First-principles data

| Compound | Space group | Method | Shear modulus [GPa] | Young's modulus [GPa] |
|---|---|---|---|---|
| La4Ga3Si3ClF | R3m | r2SCAN+rVV10 | 44 | 108 |
| hexagonal Ba3Ca2As3 | P63/mcm | r2SCAN+rVV10 | 19 | 49 |
| monoclinic GeMoO5 | P2/c | r2SCAN+U+rVV10 | 52 | 119 |
| monoclinic Mo6Ni3GaN2 | P21 | r2SCAN | 142 | 365 |
| tetragonal LaSc3Ge2 | P4/nmm | r2SCAN | 47 | 114 |
| Rb5Gd2Sc3O10 | Cmcm | r2SCAN+rVV10 | 56 | 142 |
| rhombohedral PdW4Mo3S14 | R3 | r2SCAN+rVV10 | 34 | 88 |
| Ba7Zr(BO3)6 | R-3 | r2SCAN+rVV10 | 31 | 81 |
| tetragonal BaYHO2 | P4/mmm | r2SCAN | 59 | 146 |
| tetragonal Mn4Co5Sb4 | I4/m | r2SCAN | 27 | 70 |
| monoclinic Ba5LaTh25P32 | P2/m | r2SCAN | 48 | 121 |
| orthorhombic Ag4Bi2O5 | Pnna | r2SCAN | 18 | 48 |
| hexagonal Hf5Ir3B | P63/mcm | PBEsol | 37 | 104 |
| Tl3CdCl5 | C2/m | r2SCAN+rVV10 | 8 | 23 |
| beta-lithium orthotantalate | C2/c | r2SCAN | 65 | 161 |
| monoclinic ordered Cs0.5Rb0.5ScO2 | Pc | r2SCAN+rVV10 | 19 | 50 |